one sulfur atom on free-standing monolayer hexagonal BN with a four-atom pore made by removing one B and its three neighbours; transition-state theory on rev-vdW-DF2 on r2SCAN+rVV10 geometries (remark: not checked against measurements; bonds of the sheet break open; only between two bound sites, not for getting free; leaving the opening costs more; rough, by a factor of ten or more; no tunnelling); lg(k_cross/s⁻¹) for the barrier through the sheet (from the landing site, 25 °C): 3.6; lg(k_cross/s⁻¹) for the barrier through the sheet (from the landing site, 400 °C): 8.6
InP, complex formed by antisite P on the In sublattice and a Sn atom occupying an In lattice site, charge +1, Cs symmetry, local vibrational mode: the 9th highest of 11, in a phonon gap; DFT (r2SCAN); kinetic energy distribution (KED) fraction for the P atom in the defect: 0.76; mode kinetic energy fraction on the largest contributor of the 3 P neighbors 2.26 Å from the defect's P: 0.03; E_kin(atom)/E_kin(mode) for P at 2.26 Å from the defect P (rank 2 of 3 such atoms, largest share first): 0.03; mode kinetic energy fraction on the 3rd largest contributor of the 3 P neighbours 2.26 Å from the defect's P: 0.03; squared amplitude of the normalized mass-weighted eigenvector on an In atom close to the defect: 0.02; angular deviation from ⟨111⟩ of the motion of the phosphorus atom in the defect: 1 deg
thermal ALD of Mo on Mo(110) from MoCp2Cl2, then HCHO, doses: 10 Pa for 2 s then 100 Pa for 10 s, with 5 s purges; a mean-field microkinetic model on rev-vdW-DF2 (worse than guessing on published processes) (remark: this model missed its lab check; the precursor already loosens a ligand as it lands; the model has no sink for the precursor's carbon, so any that stays limits growth; saturation is unsure, as dense layers rebuild the surface; no growth of Mo, with solid MoO2 favoured; that may be false, as this functional puts deposition too far uphill); net Mo gain per ALD cycle at a substrate temperature of 300 °C: 0.00 atoms/nm²; net Mo gain per ALD cycle at a substrate temperature of 400 °C: 0.00 atoms/nm²
Si(111) with one H on every top Si atom and 1.7 per nm² of further H added, recoil ejection of H from the surface, T = 0 K, cell area A = 1.15 nm², outward recoil ⊥ surface, outermost H bound to 1 surface Si; r2SCAN molecular dynamics (remark: this method missed its lab check on differences between elements' cohesive energies); threshold recoil energy E_th: 3.50 eV; threshold recoil energy as a multiple of the removal energy without relaxation: 1.01